| Crystal | Space group | Method | Remark | Theoretical bandgap [eV] |
|---|---|---|---|---|
| Bi2In2GaSbSe9 | Cm | Hartree-Fock | doubtful: the cells may differ in a second way, such as a distortion that only some of them made, so their differences needn't come from the stated change | 5.83 |